Calculated properties

LDA run on PbCdSn2Se4 [Pmmm] finished: B_0 = 62 GPa
PBEsol run on BaLaZn3In [P3m1] finished: B_0 = 40 GPa
MACE-MPA-0 (machine-learned potential) run on RbLaSnBr6 [P312] finished: B_0 = 8 GPa
PBEsol run on Zr2CuSn [P4/mmm] finished: B_0 = 117 GPa
PET-OMat-S (machine-learned potential) run on K2AcSbS4 [P2/m] finished: B_0 = 36 GPa
rVV10 run on Zr2PtS4Se2 [P3m1] finished: B_0 = 41 GPa
PBEsol run on HfSiO4 [P63mc] finished: B_0 = 113 GPa
PBEsol run on Ta2TiMoP4 [Pmm2] finished: B_0 = 201 GPa
PBEsol run on MnZn2CoSe4 [P-42m] (remark: doubtful) finished: B_0 = 31 GPa
PBEsol run on Sc2Mn3Fe [R-3m] finished: B_0 = 171 GPa
PBEsol run on CoAl2 [Cmcm] finished: B_0 = 149 GPa
HSE06 run on MgAg2Sn [P4/mmm] finished: B_0 = 70 GPa